NbSn2 (Fddd) (r2SCAN structure, axes a < b < c) was studied in r2SCAN+SOC, where its average Fermi velocity equals 4.31 ×10⁵ m/s.

Within PBEsol ΔSCF on r2SCAN geometries, P on Si's site next to S on O's site in α-quartz SiO2 (P3221) (charge +1, atom: P with 3 O at 1.53 to 1.55 Å and 1 S at 2.00 Å, part of the defect) (remark: such values missed their lab check, which had only other elements) is found to have a P 2p XPS chemical shift vs. P on the Si site (q = +1) of -0.80 eV.

Within HSE06 hybrid DFT, tungsten at an interstitial site in 4H-SiC (P6_3mc, no. 186) (remark: a lower state may be missing; this method missed its lab check on levels) is found to have a no-phonon line energy for hole trapping by the defect in charge state 0 of 1.93 eV, a relaxation energy for hole capture in charge state 0 of 0.42 eV, a mean phonon energy ħω for hole capture at q = 0 of 77 meV, a lower limit of the Huang-Rhys parameter for hole capture at q = 0 of 5.4, a classical hole capture barrier (q = 0) of 1.36 eV and a luminescence peak if a centre of charge 0 captures a hole radiatively of 1.51 eV.

A surface Si atom (bonded to 4 Si; 1.5 Å below the surface's top heavy atom; one of 8 alike) of bare Si(100), with buckled dimers (p(2×2)) was studied in HSE06 ΔSCF on r2SCAN+rVV10 geometries, where its Si 2p3/2 BE (vs. E_vac, one-point calibration to experiment) equals 104.33 eV and its Si 2p3/2 chemical shift referenced to the substrate's own Si 2p3/2 line equals 0.04 eV.

gaseous NHF2 (name: difluoroamine) was studied in binary-encounter-Bethe (BEB) theory on Hartree-Fock orbitals with an ωB97M-V threshold (remark: not checked against measurements), where its total electron ionization cross section at 15 eV equals 0.135 Å², its total electron ionization cross section at 20 eV equals 0.475 Å², its total electron ionization cross section at 30 eV equals 1.62 Å², its total electron ionization cross section at 50 eV equals 3.03 Å², its total electron ionization cross section at 70 eV equals 3.67 Å² and its total electron ionization cross section at 100 eV equals 4.00 Å².

the second transition state in the aqueous cleavage of the Ge-O bond of Ge(OH)3-OGe(OH)3 (a cluster model of GeO2) by acetic acid (3 further explicit waters, etchant at 1 mol/L, associative path; at this point: H transfer) was studied in B3LYP-D4/C-PCM, where its internuclear distance of the scissile Ge–O bond to the leaving group equals 1.920 Å and its imaginary frequency magnitude equals 492 cm⁻¹.

the aqueous reaction between the H2F3⁻ anion and SiH(SiH3)2-H (a cluster analogue of silicon) that breaks the Si–H bond (associative pathway, 3 additional explicit waters, etchant concentration 1 mol/L) was studied in ωB97M-V/C-PCM//B3LYP-D4 (remark: this method missed its lab check), where its G(reactant complex) − G(separated reactants) at 25 °C equals 35.1 kJ mol⁻¹, its free energy of TS1 with respect to the isolated reactants at 25 °C (Si–F formation with 2 H transfers) equals 79.7 kJ mol⁻¹, its ΔG(separated reactants → intermediate adduct) at 25 °C equals 74.7 kJ mol⁻¹, its ΔG(TS2) vs. separated reactants (Si-H breaks, 2 H transfers, 25 °C) equals 90.2 kJ mol⁻¹ and its Gibbs free energy change from the separated reactants to the product complex at 25 °C equals -33.0 kJ mol⁻¹.

Within ωB97M-V//ωB97X-D3(BJ), the gas-phase dissociation SiH2(NHtBu)⁻ → SiH(NHtBu)⁻ + H (remark: not checked against measurements) is found to have an energy change on dissociation at 0 K of 3.28 eV.